DFT results

With optB86b-vdW, we obtain for rhombohedral Ge3Si (R3m) a calculated band gap of 0.35 eV.
Calculations on monoclinic MoGeO2 (C2/m) with r2SCAN+rVV10 yield an elastic Debye temperature of 490.4 K.
Calculations on MgBr2 (R-3m) with rVV10 yield a calculated smallest direct gap of 3.889 eV. Measurements on MgBr2 (P-3m1) find a band gap of 8.2 eV.
With DFT-HSE06, we obtain for AuInSn2 (P4/mmm) (remark: doubtful) a density of states within about 0.2 eV of the Fermi level of 0.388 states/eV per atom and a mean Fermi velocity of 8.695 10⁵ m/s.